First-principles data

NiSn [P63/mmc] | r²SCAN (remark: without LO-TO splitting) | top zone-centre optical mode: 257 cm^-1
ZnAt2 [#137] | r2SCAN+D4+SOC | E_form: -0.4 eV per atom
Al3Zr [#123] | GGA-PBEsol (remark: without LO-TO splitting) | top zone-centre optical mode: 276 cm^-1
MnAu2 [#139], same cell size and shape as TiAu2 | PBEsol+DMFT | largest lasting magnetic moment of any d shell in the paramagnetic regime: 3.911 μB | largest equal-time local magnetic moment of any d shell: 3.997 μB
Cd2HgZnTe3S [Pmm2] | SevenNet-l3i5 (machine-learned potential) | θD from elastic constants: 161.7 K
antifluorite Mg2C, +2.25% biaxial strain parallel to (110), zero out-of-plane strain | GGA-PBEsol (remark: doubtful) | static k value: 19
YTa3Al8 [R3m] | HSE | cell volume per atom: 17 A^3/atom
LaYMn2Co2P4 [#21] | GGA-PBEsol | a: 5.391 Å | lattice constant b: 9.908 Å | c: 5.397 Å | ρ: 6.676 g/cm^3 | mean nearest-neighbor separation: 2.365 Å